Calculated properties

Crystal  Symmetry  Case  Theory  Remark  Electron affinity (EA) [eV]
Ag2BrI  C2/m  (100) surface, 12.8 Å film  revPBE  doubtful: the cells may differ in a second way, such as a distortion that only some of them made, so their differences needn't come from the stated change  3.80